First-principles data

β-Si3N4 [P63/m], Al on Si's site next to Mg on Si's site, in its lowest form at each charge
functional: HSEsol
remark: the pair may not be bound; the supercell may bias an open shell's anisotropy; not checked against measurements
P_min (q = -2, E_F at VBM), lowest principal value of the elastic dipole tensor P_ij (P > 0 for expansion): 17.9 eV
second-largest principal value of the elastic dipole tensor P_ij at q = -2 with the Fermi level at the valence band edge (positive sign for expansion): 25.8 eV
largest principal value of the elastic dipole tensor in charge state -2 with the Fermi level at the VBM (positive for lattice expansion): 26.8 eV

monoclinic hafnium oxide [P21/c, No. 14], Rh interstitial defect, in its lowest form at each charge
functional: HSE06 hybrid DFT
remark: the supercell may bias an open shell's anisotropy; not checked against measurements
P_min (q = +2, E_F at VBM), lowest principal value of the elastic dipole tensor P_ij (P > 0 for expansion): 3.4 eV
second-largest principal value of the elastic dipole tensor P_ij at q = +2 with the Fermi level at the valence band edge (positive sign for expansion): 13.2 eV
largest principal value of the elastic dipole tensor in charge state +2 with the Fermi level at the VBM (positive for lattice expansion): 18.3 eV

4H-silicon carbide [P63mc, No. 186], defect pair of an As-on-Si substitution and a vanadium-on-Si substitution, in its lowest form at each charge
functional: DD-r2SCAN
remark: not checked against measurements
P_min (q = +1, E_F at VBM), lowest principal value of the elastic dipole tensor P_ij (P > 0 for expansion): 2.9 eV
second-largest principal value of the elastic dipole tensor P_ij at q = +1 with the Fermi level at the valence band edge (positive sign for expansion): 10.1 eV
largest principal value of the elastic dipole tensor in charge state +1 with the Fermi level at the VBM (positive for lattice expansion): 11.8 eV

zinc oxide, defect pair of an Ag-on-Zn substitution and a vacancy on the Zn sublattice, in its lowest form at each charge
functional: HSEsol
remark: not checked against measurements
lowest principal elastic dipole moment at charge 0 (positive sign: defect expands the lattice): -3.3 eV
middle principal value of the elastic dipole tensor P_ij at q = 0 (positive = expands the crystal): 5.0 eV
P_1 in the 0 charge state (elastic dipole principal values ordered P_1 ≥ P_2 ≥ P_3, positive for dilatation of the crystal): 6.5 eV

HfZrO4 [Pc], Sr on Hf's site next to Ta on Hf's site, an ordered alloy, in its lowest form at each charge
functional: r2SCAN meta-GGA
remark: not checked against measurements
P_min (q = -1, E_F at VBM), lowest principal value of the elastic dipole tensor P_ij (P > 0 for expansion): 11.1 eV
second-largest principal value of the elastic dipole tensor P_ij at q = -1 with the Fermi level at the valence band edge (positive sign for expansion): 13.9 eV
largest principal value of the elastic dipole tensor in charge state -1 with the Fermi level at the VBM (positive for lattice expansion): 19.7 eV

alpha-alumina, defect pair of a Ga-on-Al substitution and a Zr-on-Al substitution, in its lowest form at each charge
functional: DD-r2SCAN
remark: not checked against measurements
P_min (q = -1, E_F at VBM), lowest principal value of the elastic dipole tensor P_ij (P > 0 for expansion): 24.1 eV
second-largest principal value of the elastic dipole tensor P_ij at q = -1 with the Fermi level at the valence band edge (positive sign for expansion): 44.4 eV
largest principal value of the elastic dipole tensor in charge state -1 with the Fermi level at the VBM (positive for lattice expansion): 44.4 eV

cubic calcium fluoride [Fm-3m, No. 225], defect pair of a Na-on-Ca substitution and a vacancy on the F sublattice, in its lowest form at each charge
functional: r2SCAN meta-GGA
remark: the supercell may bias an open shell's anisotropy; not checked against measurements
P_min (q = +1, E_F at VBM), lowest principal value of the elastic dipole tensor P_ij (P > 0 for expansion): -2.9 eV
second-largest principal value of the elastic dipole tensor P_ij at q = +1 with the Fermi level at the valence band edge (positive sign for expansion): 1.8 eV
largest principal value of the elastic dipole tensor in charge state +1 with the Fermi level at the VBM (positive for lattice expansion): 2.3 eV

C [Fd-3m], B on C's site next to Be on C's site, in its lowest form at each charge
functional: r2SCAN meta-GGA
lowest principal elastic dipole moment at charge 0 (positive sign: defect expands the lattice): 7.3 eV
middle principal value of the elastic dipole tensor P_ij at q = 0 (positive = expands the crystal): 18.2 eV
P_1 in the 0 charge state (elastic dipole principal values ordered P_1 ≥ P_2 ≥ P_3, positive for dilatation of the crystal): 25.7 eV

silicon, defect pair of Se at a substitutional site and an O interstitial defect, in its lowest form at each charge
functional: DD-r2SCAN
P_min (q = +1, E_F at VBM), lowest principal value of the elastic dipole tensor P_ij (P > 0 for expansion): 5.3 eV
second-largest principal value of the elastic dipole tensor P_ij at q = +1 with the Fermi level at the valence band edge (positive sign for expansion): 7.1 eV
largest principal value of the elastic dipole tensor in charge state +1 with the Fermi level at the VBM (positive for lattice expansion): 18.3 eV

monoclinic ZrO2 [P21/c], Cl on O's site next to Ge on Zr's site, in its lowest form at each charge
functional: DD-r2SCAN
remark: not checked against measurements
P_min (q = -1, E_F at VBM), lowest principal value of the elastic dipole tensor P_ij (P > 0 for expansion): 5.5 eV
second-largest principal value of the elastic dipole tensor P_ij at q = -1 with the Fermi level at the valence band edge (positive sign for expansion): 14.7 eV
largest principal value of the elastic dipole tensor in charge state -1 with the Fermi level at the VBM (positive for lattice expansion): 26.1 eV

gallium nitride, defect pair of a Mg-on-Ga substitution and a Mn-on-Ga substitution, in its lowest form at each charge
functional: r2SCAN meta-GGA
remark: not checked against measurements
P_min (q = +1, E_F at VBM), lowest principal value of the elastic dipole tensor P_ij (P > 0 for expansion): -0.9 eV
second-largest principal value of the elastic dipole tensor P_ij at q = +1 with the Fermi level at the valence band edge (positive sign for expansion): 3.6 eV
largest principal value of the elastic dipole tensor in charge state +1 with the Fermi level at the VBM (positive for lattice expansion): 3.6 eV

aluminum nitride, defect pair of a Si-on-Al substitution and a Zr-on-Al substitution, in its lowest form at each charge
functional: HSE06 hybrid DFT
remark: not checked against measurements
P_min (q = +1, E_F at VBM), lowest principal value of the elastic dipole tensor P_ij (P > 0 for expansion): 4.7 eV
second-largest principal value of the elastic dipole tensor P_ij at q = +1 with the Fermi level at the valence band edge (positive sign for expansion): 8.6 eV
largest principal value of the elastic dipole tensor in charge state +1 with the Fermi level at the VBM (positive for lattice expansion): 10.0 eV

bromellite (beryllium oxide), defect pair of a S-on-O substitution and a vacancy on the O sublattice, in the lowest form on its migration path
functional: HSE06 hybrid DFT
remark: a rival form or path lies close; not checked against measurements
P_min (q = +2, E_F at VBM), lowest principal value of the elastic dipole tensor P_ij (P > 0 for expansion): 20.2 eV
second-largest principal value of the elastic dipole tensor P_ij at q = +2 with the Fermi level at the valence band edge (positive sign for expansion): 22.4 eV
largest principal value of the elastic dipole tensor in charge state +2 with the Fermi level at the VBM (positive for lattice expansion): 31.4 eV

hexagonal germanium dioxide, defect pair of a N-on-O substitution and a N-on-O substitution, in its lowest form at each charge
functional: HSE06 hybrid DFT
remark: the supercell may bias an open shell's anisotropy; not checked against measurements
P_min (q = +1, E_F at VBM), lowest principal value of the elastic dipole tensor P_ij (P > 0 for expansion): -14.2 eV
second-largest principal value of the elastic dipole tensor P_ij at q = +1 with the Fermi level at the valence band edge (positive sign for expansion): -4.4 eV
largest principal value of the elastic dipole tensor in charge state +1 with the Fermi level at the VBM (positive for lattice expansion): 2.9 eV

MgO [Fm-3m], Sc on Mg's site next to a vacancy of Mg, in the lowest form on its migration path
functional: r2SCAN meta-GGA
remark: not checked against measurements
P_min (q = -1, E_F at VBM), lowest principal value of the elastic dipole tensor P_ij (P > 0 for expansion): 4.7 eV
second-largest principal value of the elastic dipole tensor P_ij at q = -1 with the Fermi level at the valence band edge (positive sign for expansion): 5.7 eV
largest principal value of the elastic dipole tensor in charge state -1 with the Fermi level at the VBM (positive for lattice expansion): 6.2 eV

zinc selenide, defect pair of a vacancy on the Zn sublattice and a H interstitial defect, in its lowest form at each charge
functional: DD-r2SCAN
remark: not checked against measurements
P_min (q = -1, E_F at VBM), lowest principal value of the elastic dipole tensor P_ij (P > 0 for expansion): -3.9 eV
second-largest principal value of the elastic dipole tensor P_ij at q = -1 with the Fermi level at the valence band edge (positive sign for expansion): -1.8 eV
largest principal value of the elastic dipole tensor in charge state -1 with the Fermi level at the VBM (positive for lattice expansion): -1.8 eV

sinoite (disilicon dinitride oxide), defect pair of a F-on-O substitution and a N antisite on the O site, in its lowest form at each charge
functional: DD-r2SCAN
remark: not checked against measurements
lowest principal elastic dipole moment at charge 0 (positive sign: defect expands the lattice): 1.2 eV
middle principal value of the elastic dipole tensor P_ij at q = 0 (positive = expands the crystal): 3.2 eV
P_1 in the 0 charge state (elastic dipole principal values ordered P_1 ≥ P_2 ≥ P_3, positive for dilatation of the crystal): 5.3 eV

germanium, defect pair of C at a substitutional site and N at a substitutional site, in its lowest form at each charge
functional: DD-r2SCAN
lowest principal elastic dipole moment at charge 0 (positive sign: defect expands the lattice): -24.7 eV
middle principal value of the elastic dipole tensor P_ij at q = 0 (positive = expands the crystal): -24.7 eV
P_1 in the 0 charge state (elastic dipole principal values ordered P_1 ≥ P_2 ≥ P_3, positive for dilatation of the crystal): 0.2 eV

c-boron arsenide, Hf interstitial defect, in the lowest form on its migration path
functional: DFT (PBEsol)
remark: not checked against measurements
P_min (q = +2, E_F at VBM), lowest principal value of the elastic dipole tensor P_ij (P > 0 for expansion): 21.5 eV
second-largest principal value of the elastic dipole tensor P_ij at q = +2 with the Fermi level at the valence band edge (positive sign for expansion): 24.2 eV
largest principal value of the elastic dipole tensor in charge state +2 with the Fermi level at the VBM (positive for lattice expansion): 24.2 eV

anatase titanium dioxide [I41/amd, No. 141], Au interstitial defect, in the lowest form on its migration path
functional: r2SCAN meta-GGA
remark: not checked against measurements
P_min (q = +1, E_F at VBM), lowest principal value of the elastic dipole tensor P_ij (P > 0 for expansion): 11.7 eV
second-largest principal value of the elastic dipole tensor P_ij at q = +1 with the Fermi level at the valence band edge (positive sign for expansion): 14.6 eV
largest principal value of the elastic dipole tensor in charge state +1 with the Fermi level at the VBM (positive for lattice expansion): 15.2 eV